DFT results

DFT (r2SCAN) predicts that an O atom (neighbours Ga at 1.84 Å (which has 4 O), In at 2.11 Å (5 O), In at 2.12 Å (4 O); 2.98 Å from the defect) at an O vacancy (charge +2; the missing O was bonded to 2 In and 2 Zn; nearest metals Zn at 2.3 Å, In at 2.5 Å, Zn at 3.1 Å, Ga at 3.3 Å and In at 3.3 Å) in amorphous InGaZnO4 of low density (5.24 g/cm³) (remark: not checked against measurements; a learned potential made the glass; without the cell's charged background, about 0.2 eV higher per unit of positive charge; with the core hole its sign may differ) has an initial-state chemical shift of the O 1s binding energy from its mean in the defect-free film of 0.78 eV and a ΔEB(O 1s, initial state) with respect to the same site in the defect-free cell of 0.51 eV.